We ran HSE on HfVSb in I4/mmm, tetragonal ((110)-plane biaxial strain: +0.5%) and found that its volume is 19.1 Å³/atom.